Simulation summary

crystal & space group & theory & result & lab value \\
\hline
Ge in Al12Ga36N48 & - & HSE (32% exact exchange) & ΔE_mix (unstrained binary reference) 6 meV per cation & - \\
tetragonal BaSc₂Rh₄ & P4/mmm, No. 123 & r²SCAN & net spin moment 0.0 μ_B/atom & - \\
Sr2LaVO6 & Cmc21 & HSE & theoretical band gap 4.1 eV & - \\
monoclinic Na₃TaCl₂F₆ & P2₁, No. 4 & r2SCAN+rVV10 & net spin moment 0.0 μ_B/atom & - \\
YRu2Si2 & I4/mmm & r²SCAN & E_f -1.0 eV atom⁻¹ & - \\
gold & - & r2SCAN+rVV10 & ρ 18.99 g cm⁻³; cohesive energy of the solid 3.81 eV atom⁻¹; DOS at the Fermi level 0.27 per eV per atom & density = 19.3 g/cm³ (native gold), cohesive energy = 90 kcal/mol, or 3.9 eV per atom (298 K, heat of sublimation at 25 C) \\
rock-salt zirconium monoxide & Fm3̄m, No. 225 & GGA-PBE & ρ 7.34 g cm⁻³; E_hull (compound itself excluded from the hull) 352 meV per atom; cohesive energy of the solid 6.92 eV atom⁻¹; DOS at the Fermi level 0.48 per eV per atom & - \\
tetragonal Rb₃MgH₅ & P4/mmm, No. 123 & r²SCAN & E_f -0.3 eV atom⁻¹ & - \\
rhombohedral CdZn₂₅OS₂₅ & R3, No. 146 & r²SCAN & net spin moment 0.0 μ_B/atom & - \\
tetragonal Zr₂Ru₂PtGe₂ & P4̄m2, No. 115 & r²SCAN & ρ 9.84 g cm⁻³; E_hull (compound itself excluded from the hull) 136 meV per atom; cohesive energy of the solid 6.07 eV atom⁻¹; DOS at the Fermi level 0.46 per eV per atom & - \\
tetragonal LaPtGe & I4₁md, No. 109 & r2SCAN+rVV10 & net spin moment 0.0 μ_B/atom & - \\
Pd on Rh(100) (substrate temperature 650 K, deposition rate 30 ML/s) & - & PBE hop and exchange barriers with kinetic Monte Carlo & proportion of atoms entering the seed by place exchange 0.1 % & - \\